First-principles data

Formula; Case; Theory; Length of the shortest aluminum–aluminum bond [angstrom]; Length of the longest aluminum–aluminum bond [angstrom]; Distance from surface Al to the bonded N atom of the adsorbate [angstrom]
bare Al(111); "surface Al atom (bonded to 6 Al, and to N of the adsorbate; 0.9 Å above the adsorbate-free surface's top heavy atom) beside intact adsorbed HfCp(NMe2)3, coverage 0.91 per nm²"; r²SCAN+rVV10; 2.87; 2.96; 2.06